crystal  space group  case  method  remark  result
clean Si(001)-2×1, calculated in a cell of four dimers  -  neutral C atom on Si's site, periodic cell with a 1.18 nm² cross section  r2SCAN+rVV10  this method missed its lab check  segregation energy from the ninth atomic layer to the second atomic layer (negative if favourable) -0.24 eV
cubic intermetallic OsAl  Pm$\bar{3}$m, no. 221  vacancy-mediated Au diffusion, substituting for Al, as a complex with a vacant Al site  DFT-r2SCAN  not checked against measurements; a lower, disordered structure isn't counted; in the lowest pair an atom of Os has filled the Al vacancy and left its own site empty  solute-vacancy binding energy (positive if they attract) 0.63 eV
BP (F-43m) with C on 6.25% of the P sites (2.7×10²¹ cm⁻³)  -  periodic array of neutral dopants, at the undoped r2SCAN lattice, no spin-orbit coupling  DFT-r2SCAN  not checked against measurements  shift of the valence band edge on doping (aligned at the host's cores) 0.190 eV; spectral weight kept by the valence band edge 98 %; share of the valence band edge on C 4.2 %; shift of the conduction band edge on doping (aligned at the host's cores) 0.198 eV; spectral weight kept by the conduction band edge 99 %; share of the conduction band edge on C 0.7 %
amorphous multicomponent oxide with In, Ga and Zn cations in a mole ratio of 3:1:1  -  O atom (of those within 4 Å) whose 1s level changes most at an O vacancy (charge +2)  LAK with a full core hole on r2SCAN geometries  such values missed their lab check; a learned potential made the glass; some sites aren't minima in HSE06; some sites include a lasting rearrangement of the glass  onset of the O K-edge absorption (where the cross-section reaches 0.25 Mb, with 1 eV broadening, calibrated to ZnO's measured peak, mean over the 4 sites where it's bonded to 3 In) 531.16 eV; onset of the O K-edge absorption (where the cross-section reaches 0.25 Mb, with 1 eV broadening, calibrated to ZnO's measured peak, mean over the 4 sites where it's bonded to 4 In) 531.12 eV; onset of the O K-edge absorption (where the cross-section reaches 0.25 Mb, with 1 eV broadening, calibrated to ZnO's measured peak, mean over the 5 sites where it's bonded to 1 In, 1 Ga and 1 Zn) 531.45 eV; centroid of the O K-edge absorption (over 528 to 548 eV, with 1 eV broadening, calibrated to ZnO's measured peak, mean over 34 sites) 538.31 eV; centroid of the O K-edge absorption (over 528 to 548 eV, with 1 eV broadening, calibrated to ZnO's measured peak, lowest of 34 sites) 537.72 eV; centroid of the O K-edge absorption (over 528 to 548 eV, with 1 eV broadening, calibrated to ZnO's measured peak, highest of 34 sites) 538.81 eV
InGaZnO$_{4}$ (amorphous, low density, 5.53 g/cm³)  -  O atom (bonded to 1 In, 1 Ga and 1 Zn; to 2 In, 1 Ga and 1 Zn without the defect; 3.38 Å from the defect) at an O vacancy with one H 3.2 Å away (charge -1; as H on metal; the missing O was bonded to 3 In and 1 Ga; the metals nearest to the vacant site are Zn at 1.4 Å, In at 1.8 Å, In at 2.3 Å, Ga at 3.0 Å and Ga at 3.5 Å)  DFT-r2SCAN  not checked against measurements; a learned potential made the glass; metals trap two of the electrons, and in HSE06 such forms are almost never as stable as charge +1; includes a lasting rearrangement of the glass; without the cell's charged background, about 0.2 eV higher per unit of positive charge; with the core hole its sign may differ  initial-state O 1s binding-energy shift (relative to its element's mean in the defect-free film) 0.26 eV; initial-state O 1s binding-energy shift (relative to the same atom without the defect) -0.24 eV
CH$_{3}$OH* → CH$_{3}$O* + H* on Ir(211) precovered with 12.8 F/nm²  -  simulation cell of 1.09 nm² in the surface plane  optB88-vdW//rev-vdW-DF2  the same calculation in rev-vdW-DF2 missed its lab check on clean surfaces' barriers; the layer rearranges into a higher form than its reference, and a lower one may exist; the barrier may be far too high, as the path may not begin at the reactant's lowest pose  reverse activation barrier from the separately adsorbed products 0.63 eV
amorphous oxide of Ga and Zn in the atomic ratio 5:1  -  Ga atom (bonded to 5 O; 3.51 Å from the defect) at interstitial H (charge -1; as a hydroxyl; nearest metals Zn at 2.5 Å, Ga at 2.5 Å, Ga at 2.6 Å, Ga at 2.6 Å and Ga at 2.8 Å)  HSE06 on r2SCAN geometries  such values missed their lab check; a learned potential made the glass; metals trap two of the electrons  quadrupole coupling C_Q of ⁷¹Ga 17.9 MHz
gaseous V(NtBu)Cl3  -  name: (tert-butylimido)trichlorovanadium  binary-encounter-Bethe (BEB) theory on G0W0 levels//ωB97X-D3(BJ)  not checked against measurements  total electron-impact ionization cross section at 100 eV 26.0 Å²; total electron-impact ionization cross section at 200 eV 20.6 Å²; total electron-impact ionization cross section at 500 eV 12.1 Å²; total electron-impact ionization cross section at 1000 eV 7.30 Å²
the reaction Ti(CH3CH(CH3)O)* → Ti(CH3C(CH3)O)* + H* on Si/Ti-terminated C54-TiSi2(131) (axes a < b < c)  -  -  RPBE//rev-vdW-DF2  -  activation barrier from the adsorbed reactant 1.22 eV
gaseous IrCl  -  name: iridium monochloride  binary-encounter-Bethe (BEB) theory on G0W0 levels//ωB97X-D3(BJ)  not checked against measurements  electron-impact ionization rate coefficient (Maxwellian electrons, kT = 2 eV) 5.8e-16 m³/s; electron-impact ionization rate coefficient (Maxwellian electrons, kT = 3 eV) 4e-15 m³/s; electron-impact ionization rate coefficient (Maxwellian electrons, kT = 5 eV) 2.2e-14 m³/s; electron-impact ionization rate coefficient (Maxwellian electrons, kT = 10 eV) 9.4e-14 m³/s
monoclinic hafnium oxide  P2$_{1}$/c, no. 14  La-on-Hf substitution complexed with a Ta-on-Hf substitution (La$_{\mathrm{Hf}}$–Ta$_{\mathrm{Hf}}$), charge -1, spin 1/2, about C1 symmetry, nucleus: Ta with 7 O at 1.98 to 2.25 Å, part of the defect and with the most spin  PBEsol on HSE06 geometries  transition-metal guests' couplings missed their lab check; the orbital term is left out, and may be large; the isotropic part lacks core polarization  axial ¹⁸¹Ta hyperfine coupling b (A∥ = a + 2b) -61.2 MHz
MgZnO$_{2}$ (Pmc21) with 6.25% of the Zn sites occupied by Nb (1.3×10²¹ cm⁻³)  -  ordered alloy phase, periodic dopants in the neutral charge state, undoped r2SCAN lattice vectors, spin-orbit effects omitted  DFT-r2SCAN  not checked against measurements  Fermi level above the conduction band edge 1.046 eV
ferroelectric lithium tantalate  R3c, no. 161  Mo in an interstitial position (Mo$_{\mathrm{i}}$), Δμ$_{i}$ = 0 for all elements, relative to the elemental phases  DFT-HSE06  a lower state may be missing; the guest may have taken a host atom's site; a hybrid suits this metal reservoir poorly; not checked against measurements  formation energy with Fermi level in mid gap -1.22 eV
ligand-loss step (cyclo[CCHCHCHCH])Rh(COD)(ad) → cyclo[CCHCHCHCH](ad) + Rh(COD)(ad) on the (100) facet of Rh  -  cod: 1,5-cyclooctadiene  harmonic transition-state theory on r2SCAN+rVV10//rev-vdW-DF2  the same calculation in rev-vdW-DF2 missed its lab check on barriers  log10 of the backward rate constant in s⁻¹ (300 °C, per site at unit coverages) 11.8
bare TiO$_{2}$(101) (anatase)  -  reaction SiH3* → SiH2* + H* (further dissociation; following SiH3(NiPr2) → SiH3* + NiPr2*; the grafted Si is bonded to one O of the surface), 1.16 nm² slab cell  rev-vdW-DF2//r2SCAN+rVV10  not checked against measurements  activation barrier 0.94 eV; reverse barrier 0.01 eV
cubic tantalum carbide  Fm$\bar{3}$m, no. 225  isolated [110] nanowire with a diameter of 1.27 nm, made, 36 atoms/cell, cell formula Ta$_{18}$C$_{18}$, 300 K, I ∥ wire axis  DFT-r2SCAN  not checked against measurements; magnetic here, unlike the bulk, perhaps spuriously; functionals differ widely on its moments; its moments gain little, and may vanish with more k-points  ballistic conductance (Fermi level shifted by -0.2 eV) 6.43 G₀; ballistic conductance (Fermi level shifted by -0.1 eV) 5.98 G₀; ballistic conductance (Fermi level shifted by +0.1 eV) 5.89 G₀; ballistic conductance (Fermi level shifted by +0.2 eV) 4.64 G₀